First-principles data

| Formula | Symmetry | System | Theory | Result |
|---|---|---|---|---|
| monoclinic Bi1 C3 N6 Y1 | Cm | - | HSE06+BSE | binding energy of the lowest Q = 0 exciton 0.558 eV; lowest optically allowed excitonic transition energy 2.652 eV; reflectivity at 589 nm 21.59 %; refractive index at a wavelength of 589 nm 2.736 |
| trigonal Cs1 F6 Li1 Zr1 | P312 | +3% biaxial strain in the (0001) plane, other dimensions held | G0W0+BSE | binding energy of the lowest Q = 0 exciton 3.846 eV; lowest optically allowed excitonic transition energy 7.779 eV; index of refraction n at a wavelength of 589 nm accounting for electron-hole attraction 1.440 |